First-principles data

metal-ferroelectric-metal stack of (001)-oriented P4mm BaTiO3 and Pt(001) electrodes at zero bias, 17 cation planes thick, ending in TiO2, fcc Pt strained to fit the film, abrupt single-domain model, with Sn in place of all the outermost cations at its top interface, polarized toward the top interface, planes counted from the interface that the polarization points away from by r2SCAN+rVV10 (remark: not checked against measurements) → mean cation Bader charge in cation plane 13 2.28 e, mean cation Bader charge in cation plane 14 1.57 e, mean cation Bader charge in cation plane 15 2.27 e, mean cation Bader charge in cation plane 16 1.58 e, mean cation Bader charge in cation plane 17 2.26 e